Computed values

Formula, System, Method, Remark, Result
"hydroxylated bixbyite In2O3(111), with 3.4 bridging OH per nm²", "Ta atom (in C8H24N4Ta; bonded to 4 N, and to O of the surface) of the adsorbed product of the step O-H* + Ta(NMe2)5 → O-Ta(NMe2)4* + HNMe2, coverage 0.56 per nm²", r2SCAN ΔSCF on r2SCAN+rVV10 geometries, not checked against measurements; the product may have lower forms; less sure for a transition metal in a compound, Ta 4f7/2 binding energy shift with respect to the Ta atom bonded to 5 N in Ta(NMe2)5 vapour -0.01 eV; initial-state part of the Ta 4f7/2 shift (relative to Ta bonded to 5 N in gaseous Ta(NMe2)5) 0.62 eV; final-state (screening) part of the Ta 4f7/2 shift (relative to Ta bonded to 5 N in gaseous Ta(NMe2)5) -0.63 eV
adsorbate-free cubic-phase TaN(100) with structural distortion, "surface Ta atom (bonded to 5 N, and to F of the adsorbate; 0.7 Å below the adsorbate-free surface's top heavy atom; one of 3 alike) beside intact adsorbed SiF4, coverage 0.65 per nm²", PBEsol ΔSCF on r2SCAN+rVV10 geometries, "its lab check passed, but had no case like this; the thin slab distorts; the surface is metastable, as it has a lower form; partly dissociated, with a bond stretched by over 18%; the slab is probably too thin, so it may be 0.4 eV off", Ta 4f7/2 relative binding energy (substrate line set to zero) -0.03 eV
"bare, unpassivated (0001) surface of the α polymorph of Al2O3", "Ta atom (bonded to 5 F, and to 3 O of the surface) of intact adsorbed TaF5, coverage 0.73 per nm²", PBEsol ΔSCF on r2SCAN+rVV10 geometries, "not checked against measurements; less sure, as electrons probably drifted into a level that the hole pulls down; less sure for a transition metal in a compound", Ta 4f7/2 BE shift from Ta with 5 bonded F neighbors in TaF5 vapor -2.67 eV